{"compound": "HfN", "space_group": "Fm3̄m, no. 225", "system": "S randomly substituted for N, 12.0 per 100 lattice sites, or 24% of the N sites", "method": "r²SCAN on PBEsol geometries", "estimated relative weight of Hf states in the Fermi-level PDOS [%]": 85, "estimated relative weight of N states in the Fermi-level PDOS [%]": 12, "estimated relative weight of S states in the Fermi-level PDOS [%]": 3}
{"compound": "Cu", "space_group": "Fm3̄m, no. 225", "system": "H atoms randomly occupying interstitial sites, 5.8 per 100 lattice sites", "method": "r²SCAN on PBEsol geometries", "estimated relative weight of Cu states in the Fermi-level PDOS [%]": 100, "estimated relative weight of H states in the Fermi-level PDOS [%]": 0.0}
{"compound": "Al₃Ni₅", "space_group": "Cmmm, no. 65", "system": "Al randomly substituted for Ni, 6.2 per 100 lattice sites, or 10% of the Ni sites", "method": "r²SCAN on PBEsol geometries", "estimated relative weight of Al states in the Fermi-level PDOS [%]": 6, "estimated relative weight of Ni states in the Fermi-level PDOS [%]": 94}
{"compound": "amorphous Zr₄Al₃ (a-Zr₄Al₃)", "system": "melt-quenched", "method": "r²SCAN on PBEsol geometries", "remark": "a learned potential made the glass", "rough Zr-derived fraction of the atom-projected DOS at the Fermi level [%]": 94, "rough Al-derived fraction of the atom-projected DOS at the Fermi level [%]": 6}
{"compound": "AlCo", "space_group": "Pm3̄m, no. 221", "system": "Co randomly substituted for Al, 6.1 per 100 lattice sites, or 12% of the Al sites, begun with parallel moments", "method": "DFT-PBEsol", "estimated relative weight of Co states in the Fermi-level PDOS [%]": 100, "estimated relative weight of Al states in the Fermi-level PDOS [%]": 0.0}
{"compound": "Al₃Li", "space_group": "Pm3̄m, no. 221", "system": "random vacancies on the Li sublattice, 5.8 per 100 lattice sites, or 23% of the Li sites", "method": "r²SCAN on PBEsol geometries", "estimated relative weight of Li states in the Fermi-level PDOS [%]": 9, "estimated relative weight of Al states in the Fermi-level PDOS [%]": 91}
{"compound": "Ni2Al3", "space_group": "P-3m1", "system": "randomly placed Al atoms on Ni sites, 6.0 per 100 lattice sites, or 15% of the Ni sites", "method": "r²SCAN on PBEsol geometries", "estimated relative weight of Al states in the Fermi-level PDOS [%]": 21, "estimated relative weight of Ni states in the Fermi-level PDOS [%]": 79}
{"compound": "amorphous Ti80Si20", "system": "melt-quenched", "method": "r²SCAN on PBEsol geometries", "remark": "a learned potential made the glass", "rough Ti-derived fraction of the atom-projected DOS at the Fermi level [%]": 99, "rough Si-derived fraction of the atom-projected DOS at the Fermi level [%]": 1}